Simulation summary

HSE run on In₂GaAs₂Sb in P1, Zn_Ga (next to 3 As and 1 Sb), sublattice concentration 1/6 finished: substitution energy = 0.6 eV
GGA-PBEsol run on LN-type ZnTiO₃, Pb_Ti, sublattice concentration 1/8 finished: substitution energy = 7.1 eV
GGA-PBEsol run on MgHfRhGa in F-43m, Zn substituting for Ga, 1 in 8 finished: substitution energy = 0.3 eV
r²SCAN run on CrSbSe3 in Pnma, Sn substituting for Sb, 1 in 8 finished: substitution energy = 0.1 eV
HSE run on Ba₅CrN₅ (barium chromium nitride) in C2/m, Si_N (site 1 of 3), sublattice concentration 1/20 finished: substitution energy = 2.3 eV
SG4 run on Sc₄As₃Se in Pm3̄m, P_Se, sublattice concentration 1/4 finished: substitution energy = 0.4 eV
SevenNet-0 (machine-learned potential) run on brownmillerite Sr2In2O5 in Ima2, Al substituting for In (6-fold site), 1 in 8 finished: substitution energy = -3.3 eV
PET-OMat-S (machine-learned potential) run on Na3AlF6 in P21/c, Ge substituting for Al, 1 in 4 finished: substitution energy = 6.3 eV
MACE-MPA-0 (machine-learned potential) run on Rb₂CrH₅ (rubidium chromium hydride) in P4/mmm, Ni_Cr, sublattice concentration 1/4 (remark: not the ground state) finished: substitution energy = -0.3 eV
HSE run on Rb₃OI in Pm3̄m, Br_I, sublattice concentration 1/7 (remark: doubtful: it includes the strain energy of another functional's geometry) finished: substitution energy = -0.3 eV
PET-OMat-S (machine-learned potential) run on Ta₃Nb₄ intermetallic in I4/mmm, Mo_Ta (site 1 of 2), sublattice concentration 1/15 finished: substitution energy = -0.2 eV
GGA-PBEsol run on FeTi₂O₅ (iron titanium oxide) in P1̄, S_O (next to 2 Fe and 2 Ti), sublattice concentration 1/20 (remark: doubtful: it relaxed to a cell whose proportions differ from the given one's by over 8%) finished: substitution energy = 3.3 eV
GGA-PBEsol run on wurtz-stannite Cu₂HgSiSe₄, Ge_Si, sublattice concentration 1/4 finished: substitution energy = 0.4 eV
HSE run on Sc₈Si₃Te₄Se in R3̄m, W_Sc (next to 3 Si and 3 Te), sublattice concentration 1/16 finished: substitution energy = 3.9 eV
PET-OMAD-S (machine-learned potential) run on 1T-SiTe2 in P-3m1, Ti substituting for Si, 1 in 9 (remark: doubtful: it includes the strain energy of another functional's geometry) finished: substitution energy = -1.6 eV
vdW-DF-cx run on Li₄OsH₆ (lithium osmium hydride) in R3̄c, Rh_Os, sublattice concentration 1/4 (remark: doubtful: it includes the strain energy of another functional's geometry) finished: substitution energy = 0.4 eV